We ran DFT-r2SCAN on LaTeS (P4/nmm, #129) and found that its volumetric mass density is 6.03 g cm⁻³, its energy relative to competing phases is 82 meV per atom, its cohesive energy per atom is 4.93 eV/atom and its density of states at the Fermi level is 0.22 per eV per atom. When potassium bismuth telluride (K$_3$BiTe$_3$) (P2$_1$3, #198) is calculated with r2SCAN+rVV10, the bulk modulus B is 13 GPa.